With rev-vdW-DF2//r2SCAN+rVV10, we obtain for the reaction Ru(tmm)(CO)3 → Ru(tmm)(CO)2* + CO* (Ru(tmm)(CO)3 = tricarbonyl(trimethylenemethane)ruthenium) at a full inhibitor layer of benzotriazole (bound by benzotriazole → C6H4N3* + ½ H2; 5.0 per nm²), less one molecule per cell, on pristine TiN(100) (lateral cell area: 1.78 nm²) (remark: not checked against measurements; a higher saddle may lie on the way; from a constrained structure, not a true saddle) a transition-state level, with the zero of energy at the separated reactants of 3.02 eV, an activation barrier from the adsorbed state of 3.40 eV and a TS energy on the inhibited surface relative to that on the uninhibited surface, each at its best site of 3.32 eV.

Calculations on the reaction Ru(PhEt)(Et-chd) → C16H21Ru* + H* (by C-H scission; Ru(PhEt)(Et-chd) = (1-ethyl-1,4-cyclohexadiene)(ethylbenzene)ruthenium) on pristine W(110) (lateral cell area: 1.13 nm²) with r2SCAN+rVV10 (remark: this method missed its lab check on barriers; crowded by its periodic images) yield a transition-state level, with the zero of energy at the separated reactants of -5.26 eV.

Calculations on the reaction [C2H3O2]* + RuCpEt(CO)2 → [C2H3O2]Ru(C5H5)Et(CO)* + CO (RuCpEt(CO)2 = dicarbonyl(cyclopentadienyl)(ethyl)ruthenium) at a full inhibitor layer of acetic acid (bound by AcOH + OH* → C2H3O2* + H2O; 0.7 per nm²) on methyl-terminated amorphous SiO2 with residual OH (2.8 Si-CH3 and 1.4 OH per nm²), a model of SiOCH (lateral cell area: 1.45 nm²) with optB88-vdW//r2SCAN+rVV10 (remark: not checked against measurements; an unconfirmed saddle; one patch of a glass that a learned potential made; the slab may have a lower form) yield a transition-state level, with the zero of energy at the separated reactants of 1.67 eV and an activation barrier from the adsorbed state of 2.42 eV.

Calculations on the reaction MoCl5 → MoCl5* (between the inhibitors) at a full inhibitor layer of acetylacetone (enol) (bound by Hacac → C5H7O2* + ½ H2; 2.7 per nm²) on bare Co(0001) (1.47 nm² cell) with optB88-vdW//r2SCAN+rVV10 (remark: not checked against measurements; the inhibitors move aside, over an unknown barrier; the top may be a constrained point on the way into the layer) yield a transition-state level, with the zero of energy at the separated reactants of 0.37 eV.

With optB88-vdW//r2SCAN+rVV10, we obtain for the reaction [C4H9S]* + TiCl4 → Cl* + [C4H9S]TiCl3 at a full inhibitor layer of butanethiol (bound by BuSH → C4H9S* + ½ H2; 5.7 per nm²), less one molecule per cell, on pristine Ru(0001) (lateral cell area: 1.57 nm²) (remark: not checked against measurements; from a constrained structure, not a true saddle; the products lie above the transition state; the top may be a constrained point on the way into the layer) a transition-state level, with the zero of energy at the separated reactants of -0.36 eV.

Calculations on the reaction Ru(tmm)(CO)3 → Ru(tmm)(CO)2* + CO* (Ru(tmm)(CO)3 = tricarbonyl(trimethylenemethane)ruthenium) at a full inhibitor layer of 3-hexyne (bound by hexyne → C6H9* + ½ H2; 3.3 per nm²) on pristine Mo(110) (lateral cell area: 1.54 nm²) with rev-vdW-DF2//r2SCAN+rVV10 (remark: not checked against measurements; from a constrained structure, not a true saddle) yield a transition-state level, with the zero of energy at the separated reactants of 1.64 eV, an activation barrier from the adsorbed state of 2.06 eV and a TS energy on the inhibited surface relative to that on the uninhibited surface, each at its best site of 6.39 eV.

With r2SCAN+rVV10, we obtain for the reaction Si-O + NH3 → Si-NH2 + H-O of one molecule with one Si-O bond in amorphous organosilica (SiCOH) with a quarter of its siloxane linkages replaced by Si-CH2-Si (represented by Si32C16O48H32) (minimum over the sampled bonds of this type) (remark: barely checked against measurements; the glass is a bond-switching model; probably about 0.2 eV too low, to judge by coupled cluster on molecules) a relative TS energy ΔETS (w.r.t. the gas-phase reactant and guest-free glass) of 1.08 eV.

Calculations on the reaction MoCl5 → MoCl4* + Cl* at a full inhibitor layer of (dimethylamino)trimethylsilane (bound by SiMe3(NMe2) + H* → SiC3H9* + C2H7N; 3.4 per nm²), less one molecule per cell, on a-TiO2 with a surface OH coverage of 4.1 per nm² (lateral cell area: 1.46 nm²) with optB88-vdW//r2SCAN+rVV10 (remark: not checked against measurements; from a constrained structure, not a true saddle; one patch of a glass that a learned potential made) yield a transition-state level, with the zero of energy at the separated reactants of -0.83 eV, an activation barrier from the adsorbed state of 0.21 eV and a TS energy on the inhibited surface relative to that on the uninhibited surface, each at its best site of 0.47 eV.

Calculations on the reaction O-H* + Ru(EtCp)2 → O-Ru(EtCp)* + EtCpH (Ru(EtCp)2 = bis(ethylcyclopentadienyl)ruthenium) on a-Al2O3 with a surface OH coverage of 7.2 per nm² (lateral cell area: 1.11 nm²) with ωB97M-V//r2SCAN+rVV10 (remark: r2SCAN+rVV10 missed its lab check on barriers; one patch of a glass that a learned potential made; the slab has a lower form) yield a transition-state level, with the zero of energy at the separated reactants of 1.03 eV.

Calculations on the reaction SiH3(NiPr2) → C6H16NSi* + H* (by C-H scission; SiH3(NiPr2) = (diisopropylamino)silane) at a full inhibitor layer of butanethiol (bound by BuSH → C4H9S* + ½ H2; 6.1 per nm²) on pristine Cu(111) (lateral cell area: 1.48 nm²) with rev-vdW-DF2//r2SCAN+rVV10 (remark: not checked against measurements; a surface atom is drawn up, over an unknown barrier; from a constrained structure, not a true saddle) yield a transition-state level, with the zero of energy at the separated reactants of 4.63 eV, an activation barrier from the adsorbed state of 4.98 eV and a TS energy on the inhibited surface relative to that on the uninhibited surface, each at its best site of 4.29 eV.

Calculations on the reaction Ru(CO)3(tmm·H)* + H2 → RuH(CO)3(tmm·H)* + H* (with that H on an atom that held the fragment) on hydroxylated monoclinic ZrO2(-111), with 4.5 bridging OH per nm², carrying the product of O-H* + Ru(tmm)(CO)3 → O-Ru(CO)3(tmm·H)* (1.33 nm² cell) with optB88-vdW//r2SCAN+rVV10 (remark: not checked against measurements; the reference surface relaxed to a lower form; the surface rearranged as it relaxed) yield a transition-state level, with the zero of energy at the separated reactants of 1.12 eV and a reaction energy to the adsorbed products, relative to the separated reactants of -0.37 eV.

Calculations on the reaction Si-H + NH3 → Si-NH2 + H2 of one molecule with one Si-H bond in hydrogenated amorphous silicon carbide (SiC:H) with 42% H (modelled as Si40C44H60) (at one 1.48 Å bond picked as typical, with the attacked Si bonded to 1 H, 1 C and 2 Si, and the leaving H to 1 Si) with r2SCAN on r2SCAN+rVV10 geometries (remark: barely checked against measurements; the glass is a bond-switching model; probably about 0.2 eV too low, to judge by coupled cluster on molecules; a higher saddle may lie on the way) yield a relative TS energy ΔETS (w.r.t. the gas-phase reactant and guest-free glass) of 2.51 eV and an energy barrier relative to the most stable pre-reaction complex at the bond of 2.44 eV.

With r2SCAN on r2SCAN+rVV10 geometries, we obtain for the reaction Hf-O + H2 → Hf-H + H-O of one molecule with one Hf-O bond in amorphous HfO2 (at one 2.35 Å bond picked for a low transition state, with the attacked Hf bonded to 6 O, and the leaving O to 3 Hf at angles of 101° and 139° to the bond) (remark: barely checked against measurements; a learned potential made the glass; probably about 0.2 eV too low, to judge by coupled cluster on molecules; the search is unsure in glasses with a metal) a relative TS energy ΔETS (w.r.t. the gas-phase reactant and guest-free glass) of 0.92 eV and an energy barrier relative to the most stable pre-reaction complex at the bond of 0.34 eV.

Calculations on the reaction MoCl5 → MoCl4* + Cl* at a full inhibitor layer of acetylacetone (enol) (bound by Hacac → C5H7O2* + H*; 2.6 per nm²) on bare C54 TiSi2(001) surface (lateral cell area: 1.57 nm²) with rev-vdW-DF2//r2SCAN+rVV10 (remark: not checked against measurements; an unconfirmed saddle; its electronic state is in doubt; the inhibitors move aside, over an unknown barrier; the slab has a lower form) yield a transition-state level, with the zero of energy at the separated reactants of -1.89 eV and a TS energy on the inhibited surface relative to that on the uninhibited surface, each at its best site of 4.91 eV.

Calculations on the reaction Si-N + H2 → Si-H + H-N of one molecule with one Si-N bond in amorphous Si3N4 (mean over 3 typical bonds) with r2SCAN on r2SCAN+rVV10 geometries (remark: barely checked against measurements; a learned potential made the glass; probably about 0.2 eV too low, to judge by coupled cluster on molecules; many such bonds gave no path; at some sites the attacked bond doesn't fully break) yield a relative TS energy ΔETS (w.r.t. the gas-phase reactant and guest-free glass) of 2.46 eV and an energy barrier relative to the most stable pre-reaction complex at the bond of 1.37 eV.

With rev-vdW-DF2//r2SCAN+rVV10, we obtain for the reaction Hf(NMe2)4 → C8H23HfN4* + H* (by C-H scission; Hf(NMe2)4 = tetrakis(dimethylamido)hafnium) at a full inhibitor layer of 3-hexyne (bound by hexyne → C6H9* + ½ H2; 3.0 per nm²), less one molecule per cell, on pristine Pt(111) (lateral cell area: 1.67 nm²) (remark: not checked against measurements) a transition-state level, with the zero of energy at the separated reactants of -0.36 eV, an activation barrier from the adsorbed state of 0.54 eV, a TS energy on the inhibited surface relative to that on the uninhibited surface, each at its best site of 2.41 eV and a reaction energy to the adsorbed products, relative to the separated reactants of -0.81 eV.

With r2SCAN on r2SCAN+rVV10 geometries, we obtain for the reaction Si-O + NH3 → Si-NH2 + H-O of one molecule with one Si-O bond in amorphous SiO2 with one OH group to six Si (modelled as Si36O75H6) (at one 1.61 Å bond picked as typical, with the attacked Si bonded to 4 O, and the leaving O to 2 Si at an angle of 156° to the bond) (remark: barely checked against measurements; the glass is a bond-switching model; probably about 0.2 eV too low, to judge by coupled cluster on molecules) a relative TS energy ΔETS (w.r.t. the gas-phase reactant and guest-free glass) of 1.75 eV and an energy barrier relative to the most stable pre-reaction complex at the bond of 1.86 eV.

Calculations on the reaction Si-N + NH3 → Si-NH2 + H-N of one molecule with one Si-N bond in amorphous SiOCN containing 11 atomic percent hydrogen (modeled as Si40O40N18C10H14) (for cleavage of one typical 1.73 Å bond between the Si under attack (bound to 2 O, 1 N, 1 C) and the departing N (bound to 3 Si, at 116° and 118° to that bond)) with r2SCAN+rVV10 (remark: barely checked against measurements; the glass is a bond-switching model; probably about 0.2 eV too low, to judge by coupled cluster on molecules; the attacked bond doesn't fully break; a higher saddle may lie on the way) yield a relative TS energy ΔETS (w.r.t. the gas-phase reactant and guest-free glass) of 2.19 eV and an energy barrier relative to the most stable pre-reaction complex at the bond of 2.82 eV.

With rev-vdW-DF2//r2SCAN+rVV10, we obtain for the reaction O-H* + MoF6 → O-MoF5* + HF on 4H-SiC(0001) surface with one OH group bonded to each topmost Si (lateral cell area: 0.98 nm²) (remark: r2SCAN+rVV10 missed its lab check on barriers; a higher saddle may lie on the way; on the hexagonally stacked one of this polytype's two terraces) a transition-state level, with the zero of energy at the separated reactants of 0.14 eV.

Calculations on the reaction N-H* + MoF6 → N-MoF5* + HF on NH2/NH3-terminated AlN(0001), with NH2 on 3/4 and NH3 on 1/4 of the topmost Al atoms (lateral cell area: 1.00 nm²) with optB88-vdW//r2SCAN+rVV10 (remark: r2SCAN+rVV10 missed its lab check on barriers; a lower path may exist; a proton moves first, over the path's highest saddle; other bonds change too; the polar slab has an unscreened field) yield a transition-state energy (relative to the separated reactants, after a proton's move) of -0.91 eV.

With optB88-vdW//r2SCAN+rVV10, we obtain for the reaction [C2H5O]* + MoO2Cl2 → Cl* + [C2H5O]MoO2Cl at a full inhibitor layer of ethanol (bound by EtOH + OH* → C2H5O* + H2O; 3.4 per nm²), less one molecule per cell, on amorphous WO3 slab with a surface OH density of 4.1 per nm², modeling the native oxide on tungsten (lateral cell area: 1.46 nm²) (remark: not checked against measurements; from a constrained structure, not a true saddle; one patch of a glass that a learned potential made; the true top may be higher) a transition-state level, with the zero of energy at the separated reactants of 0.24 eV and an activation barrier from the adsorbed state of 1.01 eV.

Calculations on the reaction O-H* + MoO2Cl2 → O-MoO2Cl* + HCl at a full inhibitor layer of (dimethylamino)trimethylsilane (bound by SiMe3(NMe2) + H* → SiC3H9* + C2H7N; 2.5 per nm²), less one molecule per cell, on amorphous Si2N2O surface terminated with 1.7 NH2, 3.4 OH and 3.4 NH groups per nm² (lateral cell area: 1.18 nm²) with r2SCAN+rVV10 (remark: not checked against measurements; its edge-sharing tetrahedra may be unusually reactive; one patch of a glass that a learned potential made; the slab has a lower form) yield a transition-state level, with the zero of energy at the separated reactants of -0.65 eV, an activation barrier from the adsorbed state of 0.52 eV and a ΔEr for non-interacting reactants going to non-interacting products of -0.36 eV.

Calculations on the reaction O-H* + MoO2Cl2 → O-MoO2Cl* + HCl at a full inhibitor layer of aniline (bound by aniline + OH* → C6H6N* + H2O; 2.7 per nm²) on native oxide of molybdenum, modeled as amorphous MoO3 with 4.1 OH per nm² (lateral cell area: 1.46 nm²) with HSE06-D3(BJ)//r2SCAN+rVV10 (remark: not checked against measurements; from a constrained structure, not a true saddle; one patch of a glass that a learned potential made) yield a transition-state level, with the zero of energy at the separated reactants of -0.01 eV, an activation barrier from the adsorbed state of 0.86 eV and a TS energy on the inhibited surface relative to that on the uninhibited surface, each at its best site of -0.26 eV.

With r2SCAN+rVV10, we obtain for the reaction Si-C + H2 → Si-H + H-C of one molecule with one Si-C bond in amorphous silicon oxycarbide with 9% C and no H (modelled as Si42C10O64) (mean over 3 typical bonds) (remark: barely checked against measurements; the glass is a bond-switching model; probably about 0.2 eV too low, to judge by coupled cluster on molecules) a relative TS energy ΔETS (w.r.t. the gas-phase reactant and guest-free glass) of 3.07 eV and an energy barrier relative to the most stable pre-reaction complex at the bond of 2.55 eV.